| crystal | space group | system | functional | remark | result |
|---|---|---|---|---|---|
| Sc₃Ir₂Sn (101) | P4/mmm | 9.0 Å film | DFT-LDA | - | density of states within about 0.2 eV of the Fermi level 0.602 states/eV per atom |
| Ti₅Ni₃ | P4/mmm | - | DFT (PBEsol) | - | density of states within about 0.2 eV of the Fermi level 1.090 states/eV per atom; shear modulus (Hill average) 48.28 GPa; Young's modulus (Hill average) 131.2 GPa; elastic constant C11 219.0 GPa; elastic constant C12 104.7 GPa; elastic constant C13 142.9 GPa |
| MgNi2In | - | (10-10) film, about 11 Å thick (on the ordered crystal's own axes) | DFT (r2SCAN) | - | density of states within about 0.2 eV of the Fermi level 0.678 states/eV per atom |
| Ag4Al3 | R3m | (11-20) surface, 4.4 Å film | DFT-LDA | doubtful | density of states within about 0.2 eV of the Fermi level 0.489 states/eV per atom |